When the Ti_{Si}-Mg_{Si} complex in 4H-SiC (hk configuration on Si sites, total magnetic moment 3 μ_B for q = +1 and 2 μ_B for q = 0) is calculated with DD-r2SCAN + one-dimensional multiphonon theory with HSE06 coupling (remark: the spin is unsure; the pair isn't bound at some charges; such values missed their lab check badly, and real capture can be far faster), the direct multiphonon capture cross-section at 300 K (hole capture at charge 0) is 3.3e-16 cm². When Mn on Y's site in cubic Y2O3 (Ia-3) (on the Y site with 6 O neighbours at a mean 2.28 Å, net spin 3 μB at charge +1 and 4 μB at charge 0) is calculated with HISS + one-dimensional multiphonon theory with HSE06 coupling (remark: from an extrapolated curve; other routes probably dominate; depends on where the coupling is taken; such values missed their lab check badly, and real capture can be far faster), the direct multiphonon capture cross-section at 300 K (electron capture at charge +1) is 2.1e-22 cm². When the point defect Sb_{Hf} in tetragonal HfSiO4 (I41/amd, #141) (total magnetization (μB): 0 for q = +1, 1 for q = 0) is calculated with HISS + one-dimensional multiphonon theory with HSE06 coupling (remark: one charge is never the lowest (negative U); from an extrapolated curve; other routes probably dominate; such values missed their lab check badly, and real capture can be far faster), the direct multiphonon capture cross-section at 300 K (electron capture at charge +1) is 3e-23 cm². We ran HISS + one-dimensional multiphonon theory with HSE06 coupling on the point defect C_{i} in monoclinic ZrO2 (P21/c, #14) (total magnetization (μB): 1 for q = +3, 0 for q = +2, metastable minimum for q = +2) (remark: one charge is never the lowest (negative U); the host also self-traps holes; the repulsion is overstated; such values missed their lab check badly, and real capture can be far faster) and found that its direct multiphonon capture cross-section at 300 K (hole capture at charge +2) is 3.2e-21 cm². We ran HISS + one-dimensional multiphonon theory with HSE06 coupling on the O_{i}-Pt_{Si} complex in diamond cubic Si (Fd-3m, #227) (total magnetization (μB): 0 for q = 0, 1 for q = -1) (remark: such values missed their lab check badly, and real capture can be far faster) and found that its direct multiphonon capture cross-section at 300 K (electron capture at charge 0) is 1e-16 cm². We ran HISS + one-dimensional multiphonon theory with HSE06 coupling on W on In's site next to a vacancy of Ga in InGaZnO4 (P2/m) (with its cations ordered, on the In site with 6 O neighbours at a mean 2.19 Å, net spin 1 μB at charge +1 and 0 μB at charge 0, in a metastable form at charge +1) (remark: the same atoms are lower as another defect; from an extrapolated curve; near or past the s-wave limit, so it only shows fast capture; such values missed their lab check badly, and real capture can be far faster) and found that its direct multiphonon capture cross-section at 300 K (hole capture at charge 0) is 3.5e-14 cm². We ran HISS + one-dimensional multiphonon theory with HSE06 coupling on the point defect W_{Al} in wurtzite AlN (P63mc, #186) (total magnetization (μB): 3 for q = 0, 4 for q = -1) (remark: the spin is unsure; depends on where the coupling is taken; such values missed their lab check badly, and real capture can be far faster) and found that its direct multiphonon capture cross-section at 300 K (electron capture at charge 0) is 4.6e-17 cm². When C on Al's site in α-Al2O3 (R-3c) (net spin 0 μB at charge +1 and 1 μB at charge 0) is calculated with r2SCAN + one-dimensional multiphonon theory with HSE06 coupling (remark: such values missed their lab check badly, and real capture can be far faster), the direct multiphonon capture cross-section at 300 K (hole capture at charge 0) is 5.5e-18 cm². When the point defect Ti_{C} in cubic C (Fd-3m, #227) (total magnetization (μB): 1 for q = +1, 0 for q = 0) is calculated with HISS + one-dimensional multiphonon theory with HSE06 coupling (remark: such values missed their lab check badly, and real capture can be far faster), the direct multiphonon capture cross-section at 300 K (hole capture at charge 0) is 2.3e-14 cm². When the point defect Os_{Ti} in rutile (TiO2) (total magnetization (μB): 1 for q = +3, 2 for q = +2) is calculated with HISS + one-dimensional multiphonon theory with HSE06 coupling (remark: depends on the cell's size; the host also self-traps holes; depends on where the coupling is taken; such values missed their lab check badly, and real capture can be far faster), the direct multiphonon capture cross-section at 300 K (hole capture at charge +2) is 1.3e-15 cm². When the Ti_{Si}-C_{Si} complex in β-Si3N4 (total magnetization (μB): 1 for q = -1, 0 for q = -2, metastable minimum for q = -1) is calculated with DD-r2SCAN + one-dimensional multiphonon theory with HSE06 coupling (remark: the spin is unsure; a lower electronic state was found; depends on where the coupling is taken; such values missed their lab check badly, and real capture can be far faster), the direct multiphonon capture cross-section at 300 K (electron capture at charge -1) is 5.4e-22 cm². When Li on Ga's site next to Mg on Ga's site in wurtzite GaN (P63mc) (net spin 2 μB at charge +1 and 1 μB at charge 0) is calculated with DD-r2SCAN + one-dimensional multiphonon theory with HSE06 coupling (remark: the same atoms are lower as another defect; from an extrapolated curve; other routes probably dominate; such values missed their lab check badly, and real capture can be far faster), the direct multiphonon capture cross-section at 300 K (hole capture at charge 0) is 1.4e-16 cm². We ran r2SCAN + one-dimensional multiphonon theory with HSE06 coupling on a vacancy of O in cubic Sc2O3 (Ia-3) (net spin 0 μB at charge +2 and 1 μB at charge +1) (remark: other routes probably dominate; such values missed their lab check badly, and real capture can be far faster) and found that its direct multiphonon capture cross-section at 300 K (hole capture at charge +1) is 1.3e-23 cm². We ran HSE06 + one-dimensional multiphonon theory on the Sn_{Si}-P_{Si} complex in α-quartz SiO2 (P3221, #154) (total magnetization (μB): 1 for q = 0, 0 for q = -1, metastable minimum for q = 0) (remark: one vibration describes it poorly; such values missed their lab check badly, and real capture can be far faster) and found that its direct multiphonon capture cross-section at 300 K (electron capture at charge 0) is 1e-16 cm², its direct multiphonon capture cross-section at 150 K (electron capture at charge 0) is 9.4e-17 cm², its direct multiphonon capture cross-section at 450 K (electron capture at charge 0) is 1.3e-16 cm², its direct multiphonon capture coefficient at 300 K (electron capture at charge 0) is 1.7e-09 cm³/s and its activation energy of the capture cross-section near 300 K (electron capture at charge 0) is 0.01 eV. We ran HSE06 + one-dimensional multiphonon theory on the point defect Ru_{i} in zinc-blende GaAs (F-43m, #216) (total magnetization (μB): 1 for q = +1, 2 for q = 0) (remark: from an extrapolated curve; other routes probably dominate; such values missed their lab check badly, and real capture can be far faster) and found that its direct multiphonon capture cross-section at 300 K (hole capture at charge 0) is 1.2e-21 cm², its direct multiphonon capture cross-section at 150 K (hole capture at charge 0) is 1.4e-23 cm², its direct multiphonon capture cross-section at 450 K (hole capture at charge 0) is 9.6e-21 cm², its direct multiphonon capture coefficient at 300 K (hole capture at charge 0) is 1.9e-14 cm³/s and its activation energy of the capture cross-section near 300 K (hole capture at charge 0) is 0.15 eV. When a vacancy of N in BN (F-43m) (net spin 1 μB at charge 0 and 0 μB at charge -1) is calculated with HSE06 + one-dimensional multiphonon theory (remark: other routes probably dominate; such values missed their lab check badly, and real capture can be far faster), the direct multiphonon capture cross-section at 300 K (electron capture at charge 0) is 1.4e-17 cm², the direct multiphonon capture cross-section at 150 K (electron capture at charge 0) is 2e-17 cm², the direct multiphonon capture cross-section at 450 K (electron capture at charge 0) is 1.1e-17 cm², the direct multiphonon capture coefficient at 300 K (electron capture at charge 0) is 2.5e-10 cm³/s, the activation energy of the capture cross-section near 300 K (electron capture at charge 0) is -0.02 eV and the direct multiphonon capture cross-section at 300 K (hole capture at charge -1) is 5.4e-23 cm². When a vacancy of In next to a vacancy of O in bixbyite In2O3 (Ia-3) (on the In site with 6 O neighbours at a mean 2.19 Å, net spin 1 μB at charge +2 and 0 μB at charge +1) is calculated with HISS + one-dimensional multiphonon theory with HSE06 coupling (remark: one charge is never the lowest (negative U); the host also self-traps holes; the repulsion is overstated; such values missed their lab check badly, and real capture can be far faster), the direct multiphonon capture cross-section at 300 K (hole capture at charge +1) is 1.9e-21 cm². When the point defect Sr_{La} in hexagonal La2O3 (P-3m1, #164) (total magnetization (μB): 2 for q = +1, 1 for q = 0) is calculated with HSE06 + one-dimensional multiphonon theory (remark: the same atoms are lower as another defect; the host also self-traps holes; from an extrapolated curve; such values missed their lab check badly, and real capture can be far faster), the direct multiphonon capture cross-section at 300 K (hole capture at charge 0) is 1.6e-16 cm², the direct multiphonon capture cross-section at 150 K (hole capture at charge 0) is 4e-17 cm², the direct multiphonon capture cross-section at 450 K (hole capture at charge 0) is 2.8e-16 cm², the direct multiphonon capture coefficient at 300 K (hole capture at charge 0) is 1.2e-09 cm³/s and the activation energy of the capture cross-section near 300 K (hole capture at charge 0) is 0.04 eV. We ran HSE06 + one-dimensional multiphonon theory on the point defect B_{Be} in wurtzite BeO (total magnetization (μB): 1 for q = -2, 0 for q = -3, metastable minimum for q = -3) (remark: it has rearranged away from the named sites; one charge is never the lowest (negative U); the repulsion is overstated; depends on where the coupling is taken; such values missed their lab check badly, and real capture can be far faster) and found that its direct multiphonon capture cross-section at 300 K (electron capture at charge -2) is 2.9e-21 cm², its direct multiphonon capture cross-section at 150 K (electron capture at charge -2) is 4.3e-23 cm², its direct multiphonon capture cross-section at 450 K (electron capture at charge -2) is 2.2e-20 cm², its direct multiphonon capture coefficient at 300 K (electron capture at charge -2) is 4.4e-14 cm³/s and its activation energy of the capture cross-section near 300 K (electron capture at charge -2) is 0.14 eV. We ran HSE06 + one-dimensional multiphonon theory on the point defect Au_{Zn} in cubic ZnS (total magnetization (μB): 2 for q = +1, 1 for q = 0) (remark: from an extrapolated curve; such values missed their lab check badly, and real capture can be far faster) and found that its direct multiphonon capture cross-section at 300 K (hole capture at charge 0) is 2.7e-14 cm², its direct multiphonon capture cross-section at 150 K (hole capture at charge 0) is 4.4e-14 cm², its direct multiphonon capture cross-section at 450 K (hole capture at charge 0) is 1.9e-14 cm², its direct multiphonon capture coefficient at 300 K (hole capture at charge 0) is 3.1e-07 cm³/s and its activation energy of the capture cross-section near 300 K (hole capture at charge 0) is -0.02 eV. We ran r2SCAN + one-dimensional multiphonon theory with HSE06 coupling on the point defect As_{In} in zinc-blende InP (F-43m, #216) (total magnetization (μB): 0 for q = +2, 1 for q = +1) (remark: other routes probably dominate; such values missed their lab check badly, and real capture can be far faster) and found that its direct multiphonon capture cross-section at 300 K (hole capture at charge +1) is 3.1e-18 cm². When the V_{Ga}-N_{O} complex in β-Ga2O3 (4 O around the Ga site (mean 1.84 Å) and 3 Ga around the O site (mean 1.87 Å), M = 1 μ_B for charge -1, 0 μ_B for charge -2, charge -2 in its metastable form) is calculated with DD-r2SCAN + one-dimensional multiphonon theory with HSE06 coupling (remark: one charge is never the lowest (negative U); such values missed their lab check badly, and real capture can be far faster), the direct multiphonon capture cross-section at 300 K (electron capture at charge -1) is 8.3e-19 cm². We ran HSE06 + one-dimensional multiphonon theory on the point defect F_{O} in tetragonal ZrSiO4 (I41/amd, #141) (total magnetization (μB): 0 for q = +1, 1 for q = 0) (remark: one charge is never the lowest (negative U); from an extrapolated curve; near or past the s-wave limit, so it only shows fast capture; such values missed their lab check badly, and real capture can be far faster) and found that its direct multiphonon capture cross-section at 300 K (electron capture at charge +1) is 2.7e-13 cm², its direct multiphonon capture cross-section at 150 K (electron capture at charge +1) is 5.8e-13 cm², its direct multiphonon capture cross-section at 450 K (electron capture at charge +1) is 1.6e-13 cm², its direct multiphonon capture coefficient at 300 K (electron capture at charge +1) is 1.5e-06 cm³/s and its activation energy of the capture cross-section near 300 K (electron capture at charge +1) is -0.03 eV. We ran DD-r2SCAN + one-dimensional multiphonon theory with HSE06 coupling on the Ta_{Hf}-N_{O} complex in monoclinic HfO2 (P21/c, #14) (O site, CN = 3 (Hf), d_avg = 2.08 Å, M = 1 μB (q = +3), 0 μB (q = +2), metastable at q = +3) (remark: one charge is never the lowest (negative U); the pair isn't bound at some charges; the host also self-traps holes; the repulsion is overstated; such values missed their lab check badly, and real capture can be far faster) and found that its direct multiphonon capture cross-section at 300 K (hole capture at charge +2) is 1.7e-20 cm².